Computed values

Task: estimate the PBEsol+D3(BJ) result for AlSe2 (P63/mmc) (remark: doubtful: it includes the strain energy of another functional's geometry).
Answer: relative total energy (P1 phase taken as zero) 100.8 meV/atom

Task: estimate the MACE-MPA-0+D3(BJ) (machine-learned potential) result for α-cristobalite silicon dioxide (P41212).
Answer: relative total energy (P1 phase taken as zero) -53.93 meV/atom